Computed values

compound	space group	system	method	result
Zr3Pt2AuAl3	P-62m	(10-10) surface, 17.7 Å film	rVV10	E_vac − E_F 3.92 eV
trigonal ZrSn4S4Se6	P3m1, #156	neutral sulfur monovacancy (site 3 of 4), 45-atom cell, from the pure elements	r2SCAN+rVV10	formation energy 1.75 eV